DFT results

Co5Ge (No. 164) by r2SCAN meta-GGA → net spin moment 1.48 μ_B/atom
B20 NiSi by r2SCAN meta-GGA → net spin moment 0.00 μ_B/atom
CdZnSn2N4 (No. 82) by r2SCAN+rVV10 → net spin moment 0.00 μ_B/atom
SrCaYBiO6 (No. 2) by r2SCAN meta-GGA → net spin moment 0.00 μ_B/atom
ScZr6TaN8 (No. 225) by DFT (PBEsol) → net spin moment 0.00 μ_B/atom
double perovskite Sr2NdTaO6 by r2SCAN meta-GGA (remark: 4f moments left out) → net spin moment 0.00 μ_B/atom
LiSbS2 (No. 62) by r2SCAN meta-GGA → net spin moment 0.00 μ_B/atom
Au2GaAl3 (No. 224) by r2SCAN meta-GGA → net spin moment 0.00 μ_B/atom